* dissociation of GeCl3(NCO) into GeCl2(NCO) and Cl in the gas phase: r2SCAN-D4//ωB97X-D3(BJ) (remark: not checked against measurements) bond dissociation energy at 0 K 3.75 eV